Calculated properties

| formula | space group | system | method | remark | result |
|---|---|---|---|---|---|
| Sr2GaNbO6 | I4/m | (101) surface, ending in half a plane of Ga over O, from the bulk band edges | HSE | - | ionization potential 5.8 eV |
| Zn$_{0.25}$Mg$_{0.75}$V$_{2}$O$_{4}$ | No. 88 | substitutionally disordered alloy | r2SCAN+U | - | volume 11 Å³ per atom |
| Ba$_{2}$Ru$_{7}$O$_{18}$ | No. 2 | neutral vacancy on the Ba sublattice, Ba-rich conditions | r²SCAN | - | unrelaxed formation energy 8.91 eV; change of net moment 2 μB |
| Ag$_{8}$GeS$_{6}$ | No. 33 | Ge-site Fe | r2SCAN with HSE06 band edges | further charges may be stable | transition level above valence band (0/-1) 0.69 eV; transition level below conduction band (0/-1) 0.84 eV |
| Cd$_{2}$SeS | No. 115 | vacancy on the S sublattice, at the chemical potential limit most favorable to the defect | r2SCAN+rVV10 with HSE06 band edges | - | formation energy with Fermi level in mid gap 1.09 eV |
| DyCu2Ge2 | I4/mmm | (101) surface, ending in Dy over Cu | r²SCAN | - | work function 2.6 eV |
| ZB GaAs | - | antisite As on the Ga sublattice adjacent to antisite As on the Ga sublattice | r²SCAN | the host may rearrange around As_Ga–As_Ga(0) | transition level above valence band (+2/0) 0.50 eV |
| V$_{3}$O$_{5}$F$_{3}$(010) surface | No. 9 | top layer F, then F and 2 O, from the bulk band edges | r2SCAN+U | - | ionization potential 7.2 eV |